DFT results

compound  space group  theory  real dielectric function ε1(633 nm)  dielectric loss factor ε″ at 633 nm wavelength
Ti5TaRu4  P4/mmm  DFT (r2SCAN)  17  33
MoW5  #65  DFT (r2SCAN)  6.4  27
NaVSe2  R-3m  DFT (r2SCAN)  9.1  3.9
BiAg2Sr2Sb  #187  r²SCAN+rVV10  24  8.2
HgKSb  #194  r²SCAN+rVV10  13  5.8
RhBa4I4  #12  r²SCAN+rVV10  7.1  3.4
Na3CuAs3  C2/m  DFT (r2SCAN)  8.7  8.4
Bi2Sn4Sb  #166  r²SCAN+rVV10  -41  16
Pd2IrNb2  #71  DFT (r2SCAN)  2.9  28
SrIn3Al  I4mm  DFT (r2SCAN)  1.5  29
CoFeMgP2  #119  DFT (r2SCAN)  -4.8  19
Ba2Ir2ZnSn3  Cm  DFT (r2SCAN)  -1.0  11
cubic ReO3  -  DFT (r2SCAN)  -3.3  0.52
PdAu2Ga8  C2/m  DFT (r2SCAN)  -24  24
Ti8C3N2  #12  DFT (r2SCAN)  1.0  21
Ca2CuAuP2  P-6m2  DFT (r2SCAN)  24  13
Y8P3Te3S  #166  r²SCAN+rVV10  2.7  7.0
La4Bi3As  Cmmm  r²SCAN+rVV10  8.4  8.6
NpSi  #63  DFT (r2SCAN)  4.7  16
AuBa2As2  #12  r²SCAN+rVV10  11  13
Mg3PdPt2  P4/mmm  DFT (r2SCAN)  -10  14
Zn4Ni2Y  #136  DFT (r2SCAN)  -7.7  19
Zn5La4Ca  #123  DFT (r2SCAN)  -5.8  20
Pt2YGe2  #12  DFT (r2SCAN)  -1.2  16
HoRuGa3  Pm-3m  DFT (r2SCAN)  2.1  25
ZnNiNb  #194  DFT (r2SCAN)  -4.2  35
Cu2Ni2La3Si4  #71  DFT (r2SCAN)  2.7  12
Zn2Rh3Ta  #123  DFT (r2SCAN)  3.1  18
IrPt2S6  #12  r²SCAN+rVV10  12  8.5
Ir3Re  #194  DFT (r2SCAN)  5.4  30
Hf3GeN  #63  DFT (r2SCAN)  2.0  17
Pd5NiMg6  #65  DFT (r2SCAN)  -10  12